DFT results

Ga1 In5 S6, sheet / PBE+D3 (remark: doubtful) / electron affinity: 4.5 eV
Mg2ZnO3 (Immm), (001) surface, 4.5 Å film / HSE06@PBE / electron affinity: 3.3 eV
(010) Ag1 Br3 Li2 surface (C2/m), 12.0 Å film / PBE+D3 / electron affinity: 3.5 eV
cesium chloride, (110) film, about 8 Å thick, with Tl for the outermost Cs / PBE / electron affinity: 3.7 eV